ε-titanium monoxide by r2SCAN meta-GGA → electronic density of states near the Fermi level (within about 0.2 eV) 0.110 states/eV per atom, orientationally averaged unscreened plasma frequency 1.932 eV, free-carrier plasma energy in the ab plane 1.929 eV, ω$_p$ ∥ c 1.939 eV, orientation-averaged ρλ product 54.23 10⁻¹⁶ Ω m², in-plane ρλ product 52.46 10⁻¹⁶ Ω m²
Ca$_4$Ru in Pm$\bar{3}$m by DFT (PBEsol) (remark: without LO-TO splitting) → ω$_{max}$(Γ) 203 cm-1